Au3SnBiSb in #63 by PET-OMAD-S (machine-learned potential) (remark: doubtful: the cell and its end members may not have kept one structure) => ΔH_mix relative to Au3SnSb2 (I4/mmm) and Au3SnBi2 (I4/mmm) 2.483 meV per atom